Calculated properties

indium chromium selenide (InCrSe3) [Pnma], at 300 K by r2SCAN+rVV10 -> frequency at which the normalised accumulated lattice thermal conductivity reaches 50% 32 1/cm, frequency at which the normalised accumulated lattice thermal conductivity reaches 90% 80 1/cm
zincblende BeSe [F-43m], at 600 K by r²SCAN -> frequency at which the normalised accumulated lattice thermal conductivity reaches 50% 122 1/cm, frequency at which the normalised accumulated lattice thermal conductivity reaches 90% 175 1/cm
C14 Laves phase BaMg2 by r²SCAN -> per cent change in a-axis length for a unit-cell volume change of 1 per cent 0.35, percentage change in lattice constant c for a volume change of 1% 0.29
Sr6N2Te3 [R-3c] by r2SCAN+rVV10 -> rms vibrational amplitude of strontium along a single axis at T = 0 K 0.044 angstrom, rms vibrational amplitude of nitrogen along a single axis at T = 0 K 0.063 angstrom, rms vibrational amplitude of tellurium along a single axis at T = 0 K 0.041 angstrom
sodium vanadium selenide (NaVSe2) [R-3m] by r²SCAN (remark: may be too low, without LO-TO splitting) -> phonon cut-off frequency ν_max 284 1/cm
barium silicide (Ba3Si4) [P4_2/mnm], p-type transport by HSE06 with spin–orbit coupling -> highest power factor normalised by the relaxation time at 300 K 10 ×10¹⁰ W/(m K² s), highest power factor normalised by the relaxation time at 600 K 17 ×10¹⁰ W/(m K² s), highest power factor normalised by the relaxation time at 900 K 17 ×10¹⁰ W/(m K² s)
akermanite Ca2MgSi2O7, p-type transport by HSE06 with spin–orbit coupling -> absolute Seebeck coefficient S(T = 600 K) at doping level N = 1e+18 cm⁻³ 829 μV K⁻¹, absolute Seebeck coefficient S(T = 600 K) at doping level N = 1e+19 cm⁻³ 631 μV K⁻¹, absolute Seebeck coefficient S(T = 600 K) at doping level N = 1e+20 cm⁻³ 433 μV K⁻¹, absolute Seebeck coefficient S(T = 600 K) at doping level N = 1e+21 cm⁻³ 236 μV K⁻¹
lanthanum yttrium sulfide (LaYS3) [P2_1/m] by r²SCAN -> specific isochoric heat capacity c_v at T = 298 K 0.357 J/g·K
calcium indium tantalum oxide (Ca2InTaO6) [P2_1/c] by r²SCAN -> rms vibrational amplitude of calcium along a single axis at T = 298 K 0.084 angstrom, rms vibrational amplitude of indium along a single axis at T = 298 K 0.060 angstrom, rms vibrational amplitude of tantalum along a single axis at T = 298 K 0.056 angstrom, rms vibrational amplitude of oxygen along a single axis at T = 298 K 0.083 angstrom
strontium niobium nitride (Sr2NbN3) [C2/c], at 300 K by r²SCAN -> frequency at which the normalised accumulated lattice thermal conductivity reaches 50% 49 1/cm, frequency at which the normalised accumulated lattice thermal conductivity reaches 90% 226 1/cm
perovskite CaZrS3 [Pnma], electrons by r2SCAN with spin–orbit coupling -> absolute Seebeck coefficient S(T = 600 K) at doping level N = 1e+18 cm⁻³ -684 μV K⁻¹, absolute Seebeck coefficient S(T = 600 K) at doping level N = 1e+19 cm⁻³ -486 μV K⁻¹, absolute Seebeck coefficient S(T = 600 K) at doping level N = 1e+20 cm⁻³ -291 μV K⁻¹, absolute Seebeck coefficient S(T = 600 K) at doping level N = 1e+21 cm⁻³ -107 μV K⁻¹
cesium palladium aluminum fluoride (CsPdAlF6) [Pnma], at 300 K by r²SCAN -> third- to second-order force ratio F_3/F_2 in percent at classical thermal displacements 19, percent 4-phonon contribution to τ⁻¹ of heat-carrying phonons 22, 100 × κ_C/(κ_P + κ_C) 32
yttrium cobalt silicide (Y3Co3Si7) [Amm2] by r²SCAN -> plasma energy ħω_p along a 3.9 eV, ħω_p,b 4.1 eV, Drude plasma energy ħω_p in the c direction 2.1 eV
MgGaAlTe2Se2 [P1], at 300 K by r2SCAN+rVV10 -> median mean free path of heat carriers 91 nm, thermal-conductivity-weighted median phonon group velocity 2.0 km s⁻¹, median lifetime of heat-carrying phonons 43 ps
Bi3W2SbO12 [P1] by r²SCAN (remark: signs depend on the cell's orientation) -> piezoelectric strain constant d31 17.5 pC/N, piezoelectric strain constant d32 21.8 pC/N, piezoelectric strain constant d33 -35.3 pC/N, piezoelectric strain constant d34 26.4 pC/N, piezoelectric strain constant d35 0.0 pC/N, piezoelectric strain constant d36 7.9 pC/N
BeZnSi2As4 [I-4] by r²SCAN (remark: signs depend on the cell's orientation) -> r63^el 1.95 pm/V, r41^el 1.90 pm/V, r51^el 0.17 pm/V, r13^el 0.17 pm/V
niobium selenide (Nb3Se2) [I4/mmm] by r2SCAN+rVV10 -> mean atomic volume 19.6 Å³/atom
Mg-Au compound Mg3Au [P-3c1] by r²SCAN (remark: has imaginary modes) -> phonon cut-off frequency ν_max 317 1/cm
SrGaAlTe4 [P4/nbm] by r2SCAN+rVV10 -> phonon cut-off frequency ν_max 352 1/cm, ω_LO,max at Γ 352 1/cm, phonon band centre 132 1/cm, θ_D (from mean phonon frequency) 253 K, width of the widest forbidden frequency range between phonon bands 59 1/cm, vibrational zero-point energy 24.5 meV per atom
SiSe [Cmc2_1] by r2SCAN+rVV10 and r2SCAN -> mean polar LO phonon energy 16 meV
TmOI [P4/nmm], at 300 K by r2SCAN+rVV10 -> κ-weighted median phonon group velocity for transport along the least conductive direction 1.2 km s⁻¹, median relaxation time of heat-carrying phonons along the lowest-κ direction 46 ps
KLaSiSe4 [P21], at 600 K by r2SCAN+rVV10 -> ω at 50% κ_ph accumulation (100 nm grains) 28 1/cm, ω at 90% κ_ph accumulation (100 nm grains) 142 1/cm
CdGeAsP [Cc], electrons in the conduction band by r2SCAN with spin–orbit coupling (remark: The undoped crystal's own electrons and holes change the coefficient by 10 μV/K or more up to 10¹⁸ per cm³ at 900 K, and the second set's often at heavier doping and lower temperature too. Those values hang on the gap, and on giving electrons and holes the same relaxation time. r2SCAN usually makes a gap too narrow. HSE06 gives these bands a gap of 1.06 eV) -> absolute Seebeck coefficient S(T = 900 K) at doping level N = 1e+18 cm⁻³ -303 μV K⁻¹, absolute Seebeck coefficient S(T = 900 K) at doping level N = 1e+19 cm⁻³ -162 μV K⁻¹, absolute Seebeck coefficient S(T = 900 K) at doping level N = 1e+20 cm⁻³ -143 μV K⁻¹
Sc-Fe-Ga compound ScFe6Ga6 [Immm] by r²SCAN -> mean linear expansion coefficient α at 1000 K 14.7 ppm/°C